## MgBeZn2Te4 (P3m1), (11-20) surface, 10.6 Å film
r2SCAN meta-GGA results
calculated band gap E_g: 2.6 eV

## CsPdCl3 (Ibam, No. 72)
HSE06 hybrid DFT results
calculated largest spacing between adjacent energy levels near the Fermi level: 3.179 eV
calculated HOMO-LUMO gap: 3.179 eV